DFT results

Calculations on Cu2Mo4O13 (P-1) with DFT (r2SCAN) yield a shear modulus of 29 GPa and a Young's modulus of 75 GPa.
With r2SCAN+U, we obtain for Sr₈Ti₇O₂₄ (P2₁/c) a shear modulus of 80 GPa and a Young's modulus of 201 GPa.
Calculations on CuCoO2 (P42/mmc) with r2SCAN+U yield a shear modulus of 28 GPa and a Young's modulus of 78 GPa.
Calculations on ordered In₀.₅Al₀.₅N (I-42d) with r2SCAN+rVV10 yield a shear modulus of 88 GPa and a Young's modulus of 227 GPa.